Simulation summary

Task: estimate the HSE06+D3(BJ) result for trigonal ordered ZrSe0.5Te1.5 (space group P-3m1, trigonal).
Answer: density of states N(E) averaged over approximately EF ± 0.4 eV 0.137 states/eV per atom

Task: estimate the HSE12s result for monoclinic Ge3Mo2Si3W (space group Cm, monoclinic).
Answer: density of states N(E) averaged over approximately EF ± 0.4 eV 0.083 states/eV per atom

Task: estimate the TM result for monoclinic C4Hf2NbTi (space group P2/m, monoclinic).
Answer: density of states N(E) averaged over approximately EF ± 0.4 eV 0.243 states/eV per atom

Q: What does PBEsol give for a neutral Si vacancy (site 3 of 3) in tetragonal C8NbSi7 (space group P-4m2, tetragonal) (64-atom cell)?
A: The density of states N(E) averaged over approximately EF ± 0.4 eV is 0.128 states/eV per atom.

Q: What does HSEsol give for Co substituting for Fe in Sc2Fe3Ir (space group R-3m) (1 in 12)?
A: The density of states N(E) averaged over approximately EF ± 0.4 eV is 0.294 states/eV per atom, the electron spin polarization in an energy window around EF is -13.33 %, the net μ_spin per cell is 27.23 μB and the max. atomic spin moment ms is 2.983 μB.

Q: What does r2SCAN give for a neutral Sc vacancy in tetragonal Hf2Pt2Sc (space group P4/mbm, tetragonal) (30-atom cell)?
A: The density of states N(E) averaged over approximately EF ± 0.4 eV is 0.770 states/eV per atom.

Task: estimate the r²SCAN+SOC result for Sc3C2Sb (space group P63/mmc).
Answer: density of states N(E) averaged over approximately EF ± 0.4 eV 0.525 states/eV per atom

Task: estimate the HSE06 result for a neutral Mg vacancy in trigonal CuGaMg3Y3Zn (space group P3, trigonal) (27-atom cell).
Answer: density of states N(E) averaged over approximately EF ± 0.4 eV 0.597 states/eV per atom

Q: What does r2SCAN give for hexagonal AuBaMg (space group P-6m2, hexagonal)?
A: The density of states N(E) averaged over approximately EF ± 0.4 eV is 0.735 states/eV per atom.

Q: What does HSE06 give for substitutional I on the S site in hexagonal titanium monosulphide (space group P-6m2, hexagonal) (1 in 27)?
A: The density of states N(E) averaged over approximately EF ± 0.4 eV is 0.168 states/eV per atom.

Task: estimate the PBEsol result for substitutional Si on the B site (site 2 of 2) in hexagonal AlB2P3 (space group P6_3mc, hexagonal) (1 in 16).
Answer: density of states N(E) averaged over approximately EF ± 0.4 eV 0.157 states/eV per atom

Q: What does SCAN+rVV10 give for a neutral S antisite on the Te site (next to 3 W) in trigonal S3TeVW (space group P3m1, trigonal) (36-atom cell)?
A: The density of states N(E) averaged over approximately EF ± 0.4 eV is 0.212 states/eV per atom, the electron spin polarization in an energy window around EF is -4.99 %, the net μ_spin per cell is 6.129 μB and the max. atomic spin moment ms is 1.192 μB.

Q: What does PBEsol give for a neutral Zn interstitial in tetragonal Ba2SrZn (space group P4/mmm, tetragonal) (32-atom cell)?
A: The density of states N(E) averaged over approximately EF ± 0.4 eV is 1.097 states/eV per atom.

Task: estimate the r2SCAN result for substitutional Sn on the In site (site 1 of 2) in tetragonal Au2BiIn2Sb (space group P-4m2, tetragonal) (12.5% Sn).
Answer: density of states N(E) averaged over approximately EF ± 0.4 eV 0.389 states/eV per atom

Task: estimate the vdW-DF-cx result for substitutional Mg on the Zn site (site 3 of 3) in monoclinic Sr5Zn6 (space group C2/m, monoclinic) (1 in 18).
Answer: density of states N(E) averaged over approximately EF ± 0.4 eV 0.818 states/eV per atom

Q: What does LDA give for CsCl-type CoSi (space group Pm-3m)?
A: The density of states N(E) averaged over approximately EF ± 0.4 eV is 0.882 states/eV per atom, the max. atomic spin moment ms is 0.001 μB and the electron spin polarization in an energy window around EF is -6.99 %.

Task: estimate the HSE06 result for substitutional Au on the Al site in cubic AlNbRu2 (space group Fm-3m, cubic) (1 in 8).
Answer: density of states N(E) averaged over approximately EF ± 0.4 eV 0.271 states/eV per atom

Q: What does HSE06+D3(BJ) give for Cd substituting for Nb (site 3 of 3) in 4H-NbSe2 (space group P-6m2) (1 in 12)?
A: The density of states N(E) averaged over approximately EF ± 0.4 eV is 0.541 states/eV per atom.

Q: What does HSE06 give for monoclinic Mo2Sb3 (space group C2/m, monoclinic) (remark: doubtful: the average over energy may be far from the value at the Fermi level itself, and can even change the other way)?
A: The density of states N(E) averaged over approximately EF ± 0.4 eV is 0.328 states/eV per atom.

Task: estimate the r²SCAN-L result for substitutional Ir on the Pt site (4-fold site) in tetragonal FeGe4Pt3Y2 (space group P-4m2, tetragonal) (1 in 12).
Answer: density of states N(E) averaged over approximately EF ± 0.4 eV 0.489 states/eV per atom

Task: estimate the N12 result for substitutional Ge on the P site in monoclinic BaGaO8P2 (space group C2/m, monoclinic) (1 in 6).
Answer: density of states N(E) averaged over approximately EF ± 0.4 eV 0.799 states/eV per atom

Q: What does LDA give for rhombohedral Ag3Al2Cu2 (space group R3m, rhombohedral)?
A: The density of states N(E) averaged over approximately EF ± 0.4 eV is 0.288 states/eV per atom.

Task: estimate the PBEsol result for a neutral Fe antisite on the Ni site (next to 4 Fe, 4 Ni and 4 Pt) in orthorhombic Fe3Ni3Pt2 (space group Pmmm, orthorhombic) (32-atom cell).
Answer: density of states N(E) averaged over approximately EF ± 0.4 eV 0.847 states/eV per atom, electron spin polarization in an energy window around EF -35.65 %, net μ_spin per cell 46.49 μB and max. atomic spin moment ms 2.935 μB

Q: What does r2SCAN give for monoclinic Co4FeNiPd2 (space group Cm, monoclinic)?
A: The density of states N(E) averaged over approximately EF ± 0.4 eV is 0.862 states/eV per atom, the electron spin polarization in an energy window around EF is -68.07 %, the max. atomic spin moment ms is 3.079 μB and the mixing energy relative to FeCo4Pd3 and FeCo4Ni3 in the Pm structure is 17.81 meV atom⁻¹.